At the HSE06 hybrid DFT level, a slab model of the (001) surface of Nb (approx. thickness 14 Å, Ti instead of the outermost Nb) shows a N(E) within ~0.2 eV of E_F of 0.691 states/eV per atom, a spin polarization near E_F of 5.41 % and a maximum spin magnetic moment on a single atom of 1.347 μB.

At the r2SCAN meta-GGA level, FeCo3Ga2 (#123) shows a N(E) within ~0.2 eV of E_F of 0.316 states/eV per atom, a spin polarization near E_F of 5.80 % and a maximum spin magnetic moment on a single atom of 2.993 μB.

According to DFT-LDA, the (110) facet of Nb5Mo (#123) (film thickness 9.2 Å) has a N(E) within ~0.2 eV of E_F of 1.185 states/eV per atom.

According to vdW-DF3-opt2, the (110) facet of Sc2PdAg (#123) (film thickness 9.4 Å) has a N(E) within ~0.2 eV of E_F of 0.934 states/eV per atom.

According to GGA-PBEsol, the (010) surface of Y3BiTe2 (C2/m) (13.0 Å film) has a N(E) within ~0.2 eV of E_F of 0.607 states/eV per atom.

According to GGA-PBEsol, a slab model of the (110) surface of SrTl (≈8-Å-thick layer) has a N(E) within ~0.2 eV of E_F of 0.874 states/eV per atom.

At the r2SCAN meta-GGA level, the (11-20) facet of ScAuIn (#194) (film thickness 9.5 Å) shows a N(E) within ~0.2 eV of E_F of 0.697 states/eV per atom.

At the TASK level, ZrAu2Ga (#225) (remark: doubtful) shows a N(E) within ~0.2 eV of E_F of 0.317 states/eV per atom.

According to r2SCAN+SOC, the (110) surface of Pd3Te (I-4) (14.4 Å film) has a N(E) within ~0.2 eV of E_F of 0.412 states/eV per atom.

At the HSEsol level, the (101) surface of W4Ir5Zn (P4/mmm) (11.0 Å film) shows a N(E) within ~0.2 eV of E_F of 0.518 states/eV per atom.

According to HSE06 hybrid DFT, the (11-20) surface of FeIr2Pd (R3m) (8.1 Å film) has a N(E) within ~0.2 eV of E_F of 0.523 states/eV per atom, a spin polarization near E_F of 17.98 % and a maximum spin magnetic moment on a single atom of 3.386 μB.

According to r2SCAN+D3(BJ)+SOC, the (100) facet of BaZn2AlSn (#107) (film thickness 4.6 Å) has a N(E) within ~0.2 eV of E_F of 0.477 states/eV per atom.

At the BLYP level, a slab model of the (100) surface of Fe2Pd3Ni (film thickness ca. 12 Å, Miller indices {112} in the underlying tetragonal lattice, Ru substitution at the outermost Fe positions) shows a N(E) within ~0.2 eV of E_F of 1.016 states/eV per atom, a spin polarization near E_F of -56.28 % and a maximum spin magnetic moment on a single atom of 3.039 μB.

According to r2SCAN meta-GGA, the (10-10) facet of Sc2Co3Al (#194) (film thickness 8.7 Å) (remark: doubtful) has a N(E) within ~0.2 eV of E_F of 0.760 states/eV per atom and a spin polarization near E_F of -23.09 %.

At the HSE06 hybrid DFT level, Cu3Al (#194) shows a N(E) within ~0.2 eV of E_F of 0.248 states/eV per atom.

At the vdW-DF-cx level, the (100) surface of CaHf2Ir2 (I4/mmm) (4.4 Å film) (remark: doubtful) shows a N(E) within ~0.2 eV of E_F of 0.894 states/eV per atom.

At the r2SCAN+rVV10 level, the (111) facet of Y2Ni6B (#225) (film thickness 17.8 Å) (remark: doubtful: the average over energy may be far from the value at the Fermi level itself, and can even change the other way) shows a N(E) within ~0.2 eV of E_F of 0.510 states/eV per atom.

At the DFT-LDA level, the (010) surface of Co6GaAl5 (Cmmm) (12.0 Å film) shows a N(E) within ~0.2 eV of E_F of 0.541 states/eV per atom.

According to HSE06 hybrid DFT, TaRu5Si4 (#123) (remark: doubtful) has a N(E) within ~0.2 eV of E_F of 0.303 states/eV per atom.

At the r2SCAN+D3(BJ) level, the (001) facet of Ti4C2O (#12) (film thickness 9.2 Å) shows a N(E) within ~0.2 eV of E_F of 0.697 states/eV per atom.

At the HSEsol level, the (100) facet of Ti2TaNbN4 (#139) (film thickness 6.5 Å) shows a N(E) within ~0.2 eV of E_F of 0.336 states/eV per atom.

According to r2SCAN meta-GGA, the (101) surface of CaNi4Si2 (I4/mcm) (7.6 Å film) has a N(E) within ~0.2 eV of E_F of 0.573 states/eV per atom.

At the HISS level, AgSn5Sb4 (I4/mmm) shows a N(E) within ~0.2 eV of E_F of 0.442 states/eV per atom.

At the HSE06 hybrid DFT level, the (110) facet of V4W3Cr (#123) (film thickness 10.7 Å) shows a N(E) within ~0.2 eV of E_F of 0.708 states/eV per atom.

According to r2SCAN meta-GGA, the (100) facet of LaNiAs2 (#129) (film thickness 5.9 Å) has a N(E) within ~0.2 eV of E_F of 0.811 states/eV per atom.

According to r2SCAN+SOC, the (100) facet of La4Ag3Sn (#139) (film thickness 8.1 Å) has a N(E) within ~0.2 eV of E_F of 0.980 states/eV per atom.

At the WC level, the (001) facet of Pd4Au3In2 (#12) (film thickness 8.3 Å) (remark: doubtful) shows a N(E) within ~0.2 eV of E_F of 0.364 states/eV per atom.

According to r2SCAN meta-GGA, the (110) facet of Ti4MnRh3 (#123) (film thickness 8.4 Å) has a N(E) within ~0.2 eV of E_F of 0.752 states/eV per atom.

At the r2SCAN meta-GGA level, the (110) facet of HfZr3N4 (#123) (film thickness 9.1 Å) shows a N(E) within ~0.2 eV of E_F of 0.423 states/eV per atom.

According to HSE06 hybrid DFT, the (001) facet of Ag8Al (#139) (film thickness 4.1 Å) (remark: doubtful: the k-mesh, or the interpolation on it, may be too coarse) has a N(E) within ~0.2 eV of E_F of 0.196 states/eV per atom.

According to r2SCAN meta-GGA, the (100) surface of WGe2 (Pnma) (6.4 Å film) has a N(E) within ~0.2 eV of E_F of 0.626 states/eV per atom.

According to r2SCAN meta-GGA, Mg5Cu (#189) has a N(E) within ~0.2 eV of E_F of 0.262 states/eV per atom.